Simulation summary

| Formula | Case | Theory | Remark | Result |
|---|---|---|---|---|
| OH-terminated α-cristobalite SiO₂(101) bearing 4.9 single Si–OH groups per square nanometer | Br atom (in Br3Hf; bonded to Hf; accepting an H bond from O; one of 3 alike) of the adsorbed product of the step O-H* + HfBr4 → O-HfBr3* + HBr, at a coverage of 0.61/nm² | PBEsol ΔSCF on r2SCAN+rVV10 geometries | its lab check passed, but had no case like this; the product may have lower forms | binding energy Eb of the bromine 3d5/2 level with respect to the vacuum level of the surface without adsorbates (calibrated to one measured line) 75.02 eV |
| bare Ru(0001) | Br atom (bonded to 3 Ru of the surface) of adsorbed atomic Br, coverage 0.99 per nm² | RPBE ΔSCF on r2SCAN+rVV10 geometries | - | binding energy Eb of the bromine 3d5/2 level with respect to the Fermi energy after calibration to one experimental line 69.40 eV |
| bare Cu(111) | Br atom (bonded to Al, and to 3 Cu of the surface) of intact adsorbed AlBr3, coverage 1.14 per nm² | PBEsol ΔSCF on r2SCAN+rVV10 geometries | its lab check passed, but had no case like this | binding energy Eb of the bromine 3d5/2 level with respect to the Fermi energy after calibration to one experimental line 69.04 eV |
| Br-terminated Si(100)-(2×1) (one Br per dimer atom) | surface Br atom (bonded to Si; level with the surface's top heavy atom; one of 8 alike) | HSE06 ΔSCF on r2SCAN+rVV10 geometries | its lab check passed, but had no case like this | binding energy Eb of the bromine 3d5/2 level with respect to the vacuum level on a scale anchored to one measured peak 74.41 eV |